DFT results

DFT-PBEsol run on WAlB MAB phase (remark: not checked against measurements) finished: spin-summed Fermi surface area = 14.0 Å⁻², ⟨vF⟩ = 5.55 ×10⁵ m/s, N(EF) = 0.194 states/(eV atom)
r²SCAN on r²SCAN+rVV10 geometries run on bare α-Al2O3(0001), F atom (bonded to C; F-C 1.33 Å; one of 3 alike) of intact adsorbed hexafluorobutadiene, coverage 0.73 per nm² finished: F Bader charge (ground state) = -0.66 e, q_Bader(F) with the core hole (hole charge included) = 0.06 e, Bader electrons gained by the adsorbate upon core-hole creation (overestimates the charge transfer) = 0.22, range of initial-state F 1s core-level shifts among like atoms (max − min) = 0.41 eV
r²SCAN-D4//ωB97X-D3(BJ) run on gas-phase NH₂⁺ formation via e⁻ + CoCl(NH₂) → CoCl + NH₂⁺ + 2e⁻ (remark: not checked against measurements; an electronic state is unsure) finished: thermodynamic threshold (T = 0 K) = 14.49 eV
DFT-r2SCAN run on a-In–Ga–Zn–O with cation ratio In:Ga:Zn = 2:1:1, O atom (bonded to 2 In and 2 Zn; to 1 In and 3 Zn without the defect; 3.00 Å from the defect) at interstitial H (charge -1; as H on metal; nearest metals Zn at 1.6 Å, Zn at 1.7 Å, In at 2.6 Å, Ga at 2.9 Å and Zn at 3.2 Å) (remark: such values missed their lab check; a learned potential made the glass; usually not the lowest form at this charge; includes a lasting rearrangement of the glass; the sign means little, as η is near 1) finished: ¹⁷O NMR quadrupolar coupling parameter C_Q = -1.88 MHz, asymmetry parameter η of the electric field gradient tensor = 0.94
DFT-r2SCAN run on In dangling bond (backed by two As and one O) with Si in place of the In near the interface of HfO2 on In-terminated InAs(001), 0.2 Å into the InAs from interface 1, the upper cation-terminated (001) face of InAs against HfO2 (remark: one site in one model; one charge is only metastable; the same calculation in HSE06 missed its lab check) finished: Et − Ev (+1/0), InAs = 0.70 eV
HSE06 on r²SCAN geometries run on a-In–Ga–Zn–O with cation ratio In:Ga:Zn = 10:1:1, In atom (neighbours O at 2.11, 2.12, 2.13 and 2.15 Å; nearest metal In at 3.32 Å; 2.16 Å from the defect) with the most spin in its sphere at an O vacancy (charge +1; the missing O was bonded to 4 In; nearest metals In at 2.2 Å, In at 2.3 Å, In at 2.4 Å and In at 2.7 Å) (remark: a learned potential made the glass; it may ionize in a larger cell; this form is never the stable one in HSE06) finished: local s spin magnetization inside the PAW sphere = 0.076 electrons, p spin population ρp inside the atom's PAW sphere = 0.045 electrons, d-orbital spin population in the atom's PAW sphere = 0.005 electrons
DFT-HSE06 run on beta-Si₃N₄ (space group #176), Oᵢ-Ge_Si pair, charge -1, spin 1/2, about C1 symmetry, nucleus: O with 1 Si at 1.76 Å, part of the defect and with the most spin (remark: this charge is never the stable one) finished: p contribution to the site's PAW-sphere spin magnetisation = 0.635 electrons
B3LYP-D4/C-PCM with no outer waters run on aqueous [In(C₃H₃O₄)(H₂O)₅]²⁺ ion, octahedral, singlet, ligand bound by 1 carboxyl O, protonated at carboxyl O; ligand, in any protonation state: malonate finished: O–H distance for the bond involving the most positive hydrogen atom = 0.974 angstrom, zero-point energy (ZPE) = 501.2 kJ mol⁻¹, coordination number of In = 6
DD-PBE0 on HSE06 geometries run on monoclinic InGaZnO₄ (space group #10), Hᵢ-Zn_Ga pair, Ga and Zn ordered in rows, charge +1, spin 1/2, about C1 symmetry, nucleus: H with 1 O at 0.97 Å, part of the defect, 3.55 Å from the atom with the most spin finished: isotropic ¹H HFCC a_iso = -0.01 MHz, ¹H dipolar hyperfine coupling T (A∥ = a_iso + 2T) = 1.33 MHz, local spin population from Voronoi analysis = 0.000 electrons
optB88-vdW//rev-vdW-DF2 run on scission of surface-bound MoO(C₂H₄)F₃ into surface-bound MoOF₃ and C₂H₄ on Mo(110) (remark: this method puts whole depositions too far uphill) finished: ΔrE for separately adsorbed species = -0.51 eV
DD-PBE0 on HSE06 geometries run on GaN, Fᵢ-V_Ga pair, charge +1, spin 3/2, about C3v symmetry, nucleus: Ga with 4 N at 1.94 to 1.98 Å, 4.94 Å from the atom with the most spin (remark: a state with opposed spins is lower; the ground state is unsure) finished: ⁶⁹Ga quadrupole coupling constant = 10.3 MHz, local spin population from Voronoi analysis = 0.001 electrons
DFT-r2SCAN run on wurtzite Al₀.₇₅Sc₀.₂₅N doped with Ge (12.5% of cation sites), charge-compensated by cation vacancies (4.17% of cation sites), stress-free, one quasi-random Al28Sc12Ge6N48 cell finished: clamped static relative permittivity perpendicular to the c axis = 9.55, low-frequency dielectric constant for E ∥ c, clamped cell = 15.03
DFT-HSE06 run on hydrogen interstitial close to the amorphous ZrO₂/amorphous Al₂O₃ interface, 1.7 Å into the amorphous Al2O3 from interface 1, bonded to 1 O at charge +1, bonded to 1 Al at charge -1 (remark: one site in one model; a metastable level; the H stays a proton, with its electrons on the stack's own atoms; this method missed its lab check) finished: unrelaxed trap level (0 → +1, initial-state geometry) above the valence band top of amorphous ZrO₂ = 3.56 eV, energy gained by relaxing the defect in charge state +1 from the geometry of charge state 0 = 1.03 eV, mass-weighted structural difference between the equilibrium geometries in charge states +1 and 0 = 3.5 amu^½ Å
r²SCAN ΔSCF on HSE06+D3(BJ) geometries run on a-HfO₂-coated MoS₂ monolayer, O atom (bonded to 5 Hf at 2.10 to 2.71 Å; 4.4 Å from the defect's centre; 4.7 Å into the amorphous HfO2 from the interface) at an O vacancy (charge +2; 2.1 Å into the amorphous HfO2 from the interface) in a stack (remark: atoms' shifts narrowly missed their lab check; one small model of the interface) finished: EB − ⟨EB⟩ for O 1s (average taken inside the amorphous HfO₂ without the defect) = 0.14 eV
r²SCAN on r²SCAN+rVV10 geometries run on bare Si(100) p(2×2) surface with tilted dimers, reacted NbCl5 (split into Cl2Nb (on Si) and 3 × Cl (on Si)), coverage 0.85 per nm² (remark: other products may be lower) finished: ΔE_vac relative to the adsorbate-free surface = 0.28 eV
r²SCAN+rVV10 run on amorphous SiO₂ film surface with an areal OH density of 4.1/nm², reaction O-H* + MoO2Br2 → O-MoO2Br* + HBr at a full inhibitor layer of acetic acid (bound by AcOH + OH* → C2H3O2* + H2O; 3.4 per nm²), less one molecule per cell,, 1.45 nm² cell (remark: one patch of a glass that a learned potential made; the slab has a lower form) finished: transition-state Bader charge of the reacting O atom = -1.43 e, transition-state Bader charge of the reacting H atom = 0.42 e, transition-state Bader charge of the reacting Mo atom = 2.55 e, transition-state Bader charge of the reacting Br atom = -0.42 e